Simulation summary

DFT-r2SCAN run on TlSbTe₂ (space group R3̄m) finished: shear modulus = 20 GPa, Young's modulus = 50 GPa
DFT-HSE06 run on thortveitite-type Sc₂Ge₂O₇ (space group C2/m) finished: computed band gap = 6.28 eV